With ωB97X-D3(BJ), we obtain for Pt(CH₂CHCH₂)₂ + SiH₄ → PtH(CH₂CHCH₂)₂(SiH₃) (gas phase, oxidative addition) a Pt Hirshfeld charge (product) of 0.34 e.